Crystal; Symmetry; Method; Largest atom-resolved magnetic moment [Bohr magnetons]; Magnetization [T]; min(E_non-FM) − E_FM [meV per magnetic atom]
Cs3NiO4; Pnma; r2SCAN+U; 2.07; 0.00; -5